DFT results

Crystal & Symmetry & Case & Theory & Remark & Result \\
\hline
ScCl$_2$Br & C2/m & - & rVV10 & - & volume per atom 27.3 Å^3/atom \\
InBr$_2$I & P$\bar{1}$ & P = 2 GPa & LDA & without LO-TO splitting & top zone-centre optical mode 246 cm-1 \\
Cs2PbClBr5 & I4mm & - & HSE06 & - & volume per atom 38.6 Å^3/atom \\
PbGe$_3$Se$_2$Te$_2$ & Cm & - & AM05 & - & theoretical smallest valence-to-conduction band gap at the same k-point 0.423 eV \\